Formula	Space group	System	Functional	Remark	Result	lab value
HfZrAsP	P-6m2, #187	(11-20)-oriented surface, 9.2 Å film	HSE06	-	density of states N(E) averaged over approximately EF ± 0.2 eV 0.323 states/eV per atom	-
Ba3Au2Ge4	C2/m	neutral He interstitial, 27-atom cell, from the pure elements	GAM	doubtful: it includes the strain energy of another functional's geometry	formation energy 0.8 eV	-
KYbS2	-	(11-20) thin film, about 8 Å thick	PBEsol	4f levels left out	IP 4.6 eV	-
AgHg2BSe4	I-4, #82	(100)-oriented surface, 11.5 Å film	LDA	doubtful: it includes the strain energy of another functional's geometry	surface energy σ 0.6 J m-2	-
Y5ScAl4	P4/mmm, #123	-	PET-MAD-S 1.6 (machine-learned potential)	-	Hill shear modulus 37.43 GPa; VRH Young's modulus 91.82 GPa; C11 87.24 GPa; C12 38.47 GPa; C13 43.58 GPa; C33 77.88 GPa	-
La2CrO6	C2/c, #15	(001)-oriented surface, 12.0 Å film	BEEF-vdW	doubtful: it includes the strain energy of another functional's geometry	surface energy σ 0.6 J m-2	-
ZrTa8Nb2	C2/m	-	PBEsol	-	density of states N(E) averaged over approximately EF ± 0.4 eV 1.383 states/eV per atom	-
LiYS2	I41/amd, #141	neutral yttrium antisite on the lithium site, 32-atom cell, from the pure elements	MS-B86bl	doubtful: it includes the strain energy of another functional's geometry	formation energy -0.4 eV	-
Rb2CdSe2O6	R-3m	Sb substituting for Se, 1 in 6	N12	-	net spin magnetization integrated over the cell 1.002 μ_B; highest spin magnetic moment among all atomic sites 0.186 μ_B	-
Ta3NbV2C6	P3m1, #156	substitutional tungsten on the vanadium site (site 2 of 2), 1 in 8	HSE06	-	ΔE_sub 1.1 eV	-
Ba2MgAl2As4	P-1, #2	substitutional sodium on the magnesium site, 1 in 4	PBEsol+D3(BJ)	-	computed gap between the highest occupied and lowest unoccupied levels 0.000 eV	-
V4Al3	I4/mmm	(100) surface, 6.2 Å film	r2SCAN	-	average nearest-neighbour interatomic distance 2.491 Å; film thickness (nucleus to nucleus) 4.889 Å; shortest interatomic distance 2.369 Å	-
KCNSe	P21/c, #14	substitutional sodium on the potassium site, 1 in 8	r2SCAN+D3(BJ)	doubtful: the cell isn't fully relaxed	ΔE_sub 0.4 eV	-
B2 USb	-	-	HSE06	-	computed E_gap 0.0 eV	USb (NaCl type, Fm-3m): band gap = 0 eV (metallic, no gap)
ScZn3GaO6	R3m, #160	neutral zinc vacancy (site 3 of 3), 33-atom cell	PBEsol	doubtful: the moment doesn't fit the electron count, so bands are partly filled on this k-mesh	net spin magnetization integrated over the cell 1.824 μ_B; highest spin magnetic moment among all atomic sites 0.386 μ_B	-
LaAlGeO5	C2/c	neutral La vacancy, 32-atom cell, from the pure elements	HSE06	-	formation energy 13.4 eV	-